Calculated properties

rev-vdW-DF2 predicts that SnMoSeTe3 (space group P3m1) has a formation energy of -0.12 eV per atom.
PBE+U gives Mn2OF3 (space group Imma) a formation energy of -2.65 eV per atom.
DFT-LDA predicts that a nanosheet of HfZrVSe6 (remark: doubtful: it includes the strain energy of another functional's geometry) has a formation energy of -0.99 eV per atom.
DFT (PBEsol) gives Cu4TiS4 (space group I-42m) a formation energy of -0.65 eV per atom.